DFT results

The reaction Si2H6(g) → Si2H5* + H* (dissociative adsorption; Si2H5 goes to the Ge atom and H to the Si atom) at two bonded surface atoms (bare Si and bare Ge) on Si(110) with H termination away from the reaction site (periodic surface cell, 1.25 nm²) was studied in r²SCAN+rVV10 (remark: this method missed its lab check on barriers), where its activation barrier from the adsorbed state equals 0.35 eV, its saddle-point energy relative to the separated reactants equals -0.12 eV, its reverse barrier equals 2.02 eV and its overall barrier height, largest energy difference between any state and a later, higher one equals 0.35 eV.
the V–Te pair (neutral atoms, isolated) (for the lowest-energy unrestricted determinant found) was studied in scalar-relativistic ωB97M-V (remark: unlike r2SCAN's), where its N<sub>α</sub> − N<sub>β</sub> at R = 1.4 Å equals 3.